DFT results

With r²SCAN+rVV10, we obtain for the (010) facet of monoclinic S2SnSr in P2_1/c, monoclinic (terminated by SrSnS over S) a tensile surface stress averaged over directions of 0.4 N/m.

With r²SCAN+rVV10, we obtain for the (01-2) facet of triclinic C18H10CuN4O4 in P-1, triclinic (terminated by H (out of OH2) over H, C, OH (out of OH2) and NH, from the bulk band edges) an ionization potential of 6.09 eV.